| formula | case | functional | remark | activation barrier from the separately adsorbed reactants [eV] |
|---|---|---|---|---|
| reaction NH3* + Br* → NH2* + HBr* on Mo/Si-terminated tetragonal MoSi2(110) | - | optB88-vdW//rev-vdW-DF2 | the same calculation in rev-vdW-DF2 missed its lab check | 1.68 |
| step RhCl(CO)2* + O* → RhCl(CO)* + CO2* on Rh(211) with a preadsorbed O coverage of 7.5 nm⁻² | periodic surface cell of 1.07 square nanometres | RPBE//rev-vdW-DF2 | the layer rearranges into a higher form than its reference, and a lower one may exist; the barrier may be too high, as the path starts above the reactants' lowest state; the barrier may be too low, as DFT didn't follow the whole path | 1.87 |
| step NH3* + F* → NH2* + HF* on Mo5Si3(110) with Si termination | - | RPBE//rev-vdW-DF2 | a lower minimum lies just before the saddle | 1.28 |
| CHC* + O* -> C2* + OH* on Ir (100) | - | r²SCAN+rVV10//rev-vdW-DF2 | the same calculation in rev-vdW-DF2 missed its lab check | 1.22 |